Computed values

r²SCAN predicts that Ti2N [P-31m] has a bulk modulus B0 of 212 GPa. r²SCAN gives Pt2HfSi [Pnma] a heat of formation of -1.09 eV per atom. r²SCAN gives beta-bismuth trifluoride a bulk modulus B0 of 62 GPa. the Wannier-Mott model (on r²SCAN's masses and permittivity) predicts that Zn3BeS4 [R3m] (remark: by the Wannier-Mott model) has a S1 exciton binding energy on the G₀W₀ band structure of 0.0728 eV. the RPA on a reaction (on r²SCAN's orbitals) gives CaCuP [P6_3/mmc] an energy released on reaction with solid S (RPA) of 2.30 eV per S atom. r²SCAN predicts that NbPtGe [Pnma] has a ρ of 12.45 g/cm³, a decomposition energy ΔEd (compound minus competing phases) of -9 meV atom⁻¹, an atomisation energy per atom of 5.91 eV per atom and a total density of states (TDOS) at EF of 0.53 per eV per atom. r²SCAN predicts that Ag2HgSiSe4 [I-42m] has a shear elastic modulus of 14 GPa and a Young's modulus E of 38 GPa. PBEsol+DMFT at 600 K with a fixed double counting gives Ta5Ru6Cu [Immm] a magnetic-ion contribution to the states at the poorer edge of the DMFT gap (0 if there is no gap or a wide band sets it) of 0.00 %.